Compound & Theory & Remark & out-of-plane migration barrier through the layer from the landing site [eV] \\
\hline
one Re atom on free-standing monolayer h-BN with a single B vacancy whose 3 rim atoms are replaced by O & RPBE on r2SCAN+rVV10 geometries & not checked against measurements; the top is a crossing of two electronic states; a trap on the path costs more to leave; assumes that the spin changes freely & 1.89 \\
one Pb atom on a free-standing h-BN monolayer with a four-atom vacancy (one B atom plus its three nearest neighbors removed) & rev-vdW-DF2 on r2SCAN+rVV10 geometries & not checked against measurements; the path didn't fully converge; assumes that the spin changes freely & 3.07 \\